DFT results

* CsCl-type ScAu: r2SCAN theoretical density 10.35 g/cc, mean nearest-neighbour (NN) spacing 2.932 Å, unit-cell edge length a 3.385 Å, mean Au-site bond distance (CN = 8) 2.932 Å; vs experiment: a = 3.37 Å (CsCl type, 298 K)
* Sb$_2$NaTe$_4$ (No. 156): r2SCAN+rVV10 theoretical density 5.565 g/cc, mean nearest-neighbour (NN) spacing 3.032 Å, unit-cell edge length a 4.077 Å, c-axis length 16.10 Å, mean Na-site bond distance (CN = 4) 3.064 Å
* Ge4OF6 (R3): r2SCAN+rVV10 theoretical density 3.276 g/cc, mean nearest-neighbour (NN) spacing 1.901 Å, unit-cell edge length a 7.749 Å, c-axis length 12.29 Å, mean O-site bond distance (CN = 3) 1.931 Å
* ordered Sn$_{0.125}$Si$_{0.875}$ (No. 115): r2SCAN theoretical density 3.016 g/cc, mean nearest-neighbour (NN) spacing 2.394 Å, unit-cell edge length a 3.936 Å, c-axis length 11.21 Å, mean Sn-site bond distance (CN = 4) 2.543 Å
* Co$_2$Fe$_3$Ni$_2$ (No. 160): PBEsol theoretical density 9.192 g/cc, mean nearest-neighbour (NN) spacing 2.435 Å, unit-cell edge length a 2.448 Å, c-axis length 42.07 Å, mean Fe-site bond distance (CN = 12) 2.445 Å
* CuGe2 (C2/m): PBEsol theoretical density 7.190 g/cc, mean nearest-neighbour (NN) spacing 2.513 Å, unit-cell edge length a 9.178 Å, cell length b 3.727 Å, c-axis length 6.876 Å, β (conventional cell) 124.9 deg
* Ag$_2$ZnSiSe$_2$Te$_2$ (No. 5): HSE06 theoretical density 5.524 g/cc, mean nearest-neighbour (NN) spacing 2.476 Å, unit-cell edge length a 13.97 Å, cell length b 5.851 Å, c-axis length 5.813 Å, β (conventional cell) 114.0 deg
* Sc$_3$HfCd$_4$ (No. 123): r2SCAN theoretical density 7.354 g/cc, mean nearest-neighbour (NN) spacing 3.033 Å, unit-cell edge length a 3.484 Å, c-axis length 14.19 Å, mean Cd-site bond distance (CN = 8) 3.036 Å